Crystal, Space group, System, Theory, Remark, Result
CuAl, C2/m, "stoichiometric crystal, cell with β = 125°", RPBE + transition-state theory with r2SCAN vibrations, the same calculation in r2SCAN missed its lab check on diffusion in compounds; leaves out a mechanism that could be faster; a lower path may exist, "activation energy for net-transport (non-tracer) diffusion of Cu along the c axis at 300 °C 1.46 eV; base-10 logarithm of the net-transport diffusion coefficient of copper along [001], as distinct from its tracer value, in cm²/s at 100 °C -21.1; base-10 logarithm of the net-transport diffusion coefficient of copper along [001], as distinct from its tracer value, in cm²/s at 300 °C -14.2; base-10 logarithm of the net-transport diffusion coefficient of copper along [001], as distinct from its tracer value, in cm²/s at 400 °C -12.3"
Cu2Al3, P-3m1, 0.2 at.% excess Cu, PBEsol + transition-state theory with r2SCAN vibrations, the same calculation in r2SCAN missed its lab check on diffusion in compounds; a lower path may exist, "Arrhenius activation energy of the basal-plane mass-transport diffusion coefficient of Cu (not the tracer coefficient) at 300 °C 1.30 eV; log10 D of Cu (D in cm²/s, net transport, not tracer) at 100 °C, perpendicular to the c axis -19.0; log10 D of Cu (D in cm²/s, net transport, not tracer) at 300 °C, perpendicular to the c axis -12.9; log10 D of Cu (D in cm²/s, net transport, not tracer) at 400 °C, perpendicular to the c axis -11.2"
CuAl2, I4/mcm, 0.2 at.% excess Cu, r2SCAN + transition-state theory with r2SCAN vibrations, this method missed its lab check on diffusion in compounds; a lower path may exist, "activation energy for net-transport (non-tracer) diffusion of Cu along the c axis at 300 °C 1.49 eV; base-10 logarithm of the net-transport diffusion coefficient of copper along [001], as distinct from its tracer value, in cm²/s at 100 °C -21.8; base-10 logarithm of the net-transport diffusion coefficient of copper along [001], as distinct from its tracer value, in cm²/s at 300 °C -14.8; base-10 logarithm of the net-transport diffusion coefficient of copper along [001], as distinct from its tracer value, in cm²/s at 400 °C -12.8; c-axis diffusion prefactor D_0 for net mass transport of Cu (non-tracer) 0.02 cm²/s; activation volume for net-transport (non-tracer) diffusion of Cu along the c axis 0.51 atomic volumes"
orthorhombic AlCu3, Pmmn, "stoichiometric compound, cell setting with a < b", r2SCAN + transition-state theory with r2SCAN vibrations, this method missed its lab check on diffusion in compounds; leaves out a mechanism that could be faster; a lower path may exist, "activation energy for net-transport (non-tracer) diffusion of Cu along the c axis at 300 °C 1.95 eV; base-10 logarithm of the net-transport diffusion coefficient of copper along [001], as distinct from its tracer value, in cm²/s at 100 °C -27.6; base-10 logarithm of the net-transport diffusion coefficient of copper along [001], as distinct from its tracer value, in cm²/s at 300 °C -18.4; base-10 logarithm of the net-transport diffusion coefficient of copper along [001], as distinct from its tracer value, in cm²/s at 400 °C -15.9; c-axis diffusion prefactor D_0 for net mass transport of Cu (non-tracer) 0.05 cm²/s; activation volume for net-transport (non-tracer) diffusion of Cu along the c axis 0.87 atomic volumes"